Computed values

We ran r2SCAN on the Mössbauer signal from 193Ir nuclei in FeIrNi₂ in #123 and found that its isomer shift against Ir metal (Ir) is 0.66 mm/s.

When the Mössbauer signal from 193Ir nuclei in IrLa₂ in #62 is calculated with r2SCAN, the isomer shift against Ir metal (Ir) is 3.70 mm/s.

When the Mössbauer signal from 193Ir nuclei in IrYZn in #62 is calculated with r2SCAN, the isomer shift against Ir metal (Ir) is 1.64 mm/s.

When the Mössbauer signal from 193Ir nuclei in IrO₃Sr in #167 is calculated with r2SCAN, the isomer shift against Ir metal (Ir) is -1.39 mm/s.

When the Mössbauer signal from 193Ir nuclei in AuIrSr₃ in #12 is calculated with r2SCAN, the isomer shift against Ir metal (Ir) is 2.25 mm/s.

When the Mössbauer signal from 193Ir nuclei in AlIrV₂ in #216 is calculated with r2SCAN, the isomer shift against Ir metal (Ir) is 0.90 mm/s and the quadrupole splitting (Ir) is 0.00 mm/s.

We ran r2SCAN on the 193Ir Mössbauer spectrum of Zr2NiIr in P21/m and found that its isomer shift against Ir metal (Ir) is 2.49 mm/s.

We ran r2SCAN on the 193Ir Mössbauer spectrum of Sr2MgIr2 in Immm and found that its isomer shift against Ir metal (Ir) is 1.62 mm/s.